Computed values

Within CCSD(T)//PBE0-D3(BJ), the gas-phase reaction SnPhCl3 → SnCl3 + Ph (remark: not checked against measurements) is found to have a bond dissociation enthalpy at 298 K of 326.4 kJ/mol.

Within r²SCAN, B on C's site next to B on Si's site in 3C-SiC (F-43m) (in its lowest form at each charge) (remark: not checked against measurements) is found to have a lowest principal value of the elastic dipole (positive if it expands the crystal) (charge -1, Fermi level at the valence band top) of -2.8 eV, a middle principal value of the elastic dipole (positive if it expands the crystal) (charge -1, Fermi level at the valence band top) of -0.7 eV and a highest principal value of the elastic dipole (positive if it expands the crystal) (charge -1, Fermi level at the valence band top) of -0.7 eV.